Calculated properties

Cr2Ti4TaNbN8 in C2/m by PBEsol → energy of formation -1.39 eV/atom
SrZn2Al2 in I4/mmm by TM (remark: doubtful: it includes the strain energy of another functional's geometry) → energy of formation -0.23 eV/atom